We ran TASK on an O vacancy near the interface of amorphous ZrO2 on amorphous Al2O3 (5.2 Å into the amorphous Al2O3 from interface 2, at a site bonded to 3 Al) (remark: one site in one model; a metastable level in HSE06; the same calculation in HSE06 missed its lab check) and found that its transition level above valence band of amorphous ZrO2 (+1/0) is 3.01 eV.
We ran HISS on hydrogen interstitial close to the amorphous ZrO2/amorphous SiO2 interface (0.8 Å from interface 1 in a-SiO2, bonded to 1 O for q = +1 and to 1 Zr for q = -1) (remark: one site in one model; a metastable level in HSE06; the H stays a proton, with its electrons on the stack's own atoms; not converged with the cell's size; its depth differs with its charge; the same calculation in HSE06 missed its lab check) and found that its transition level above valence band of amorphous ZrO2 (+1/0) is 5.32 eV.